DFT results

When Ti2TaAl3 in P-3m1 is calculated with TPSS, the D(E) averaged from about 0.2 eV below to about 0.2 eV above EF is 0.644 states/eV per atom.
We ran OFR2 on cubic Ir₇Rh in Fm3̄m and found that its D(E) averaged from about 0.2 eV below to about 0.2 eV above EF is 0.971 states/eV per atom.
We ran WC on hexagonal Nd₂AuZnSi₂ in P6̄m2 (under an applied pressure of 4 GPa) and found that its D(E) averaged from about 0.2 eV below to about 0.2 eV above EF is 1.564 states/eV per atom, its near-EF spin polarization is 85.69 % and its largest on-site spin moment is 3.590 μB.
When trigonal TaCo₂Sb₂ in P3̄m1 is calculated with MS0, the D(E) averaged from about 0.2 eV below to about 0.2 eV above EF is 0.765 states/eV per atom.